formula  symmetry  case  functional  average nearest-neighbor outward relaxation at the defect site [angstrom]  max. displacement of host atoms [angstrom]
V5RhSi2  P-4m2, no. 115  neutral vacancy on the vanadium sublattice (site 1 of 2), periodic cell with 32 atoms  r²SCAN  -0.004  0.100